Calculated properties

Within r²SCAN, orthorhombic scandium silver zirconium sulfide ScAgZrS4 [Imma] is found to have a lattice parameter along the a axis of 7.593 angstrom, a length of lattice vector b of 7.597 angstrom and a c lattice constant of 10.73 angstrom.
A Pb atom occupying a Cu lattice site in tetragonal potassium copper nickel fluoride K2CuNiF6 [I4/mmm] (1 in 4) was studied in TM (remark: doubtful: it includes the strain energy of another functional's geometry), where its substitutional energy equals 0.25 eV.
tetragonal potassium manganese iodide K2MnI5 [I4mm] was studied in GGA-PBEsol, where its m_h* (harmonic average over directions) equals 0.898 mₑ, its elastic tensor component C11 equals 18.50 GPa, its elastic tensor component C12 equals 13.44 GPa, its elastic tensor component C13 equals 9.90 GPa, its elastic tensor component C33 equals 11.24 GPa and its elastic tensor component C44 equals -1.17 GPa.
A neutral Rh antisite on the In site in tetragonal Ir-Rh-In compound Ir3RhIn4 [I4/mmm] (32-atom cell) was studied in HISS, where its density of electronic states g(E) within roughly 0.4 eV on either side of the Fermi level equals 0.333 states/eV per atom.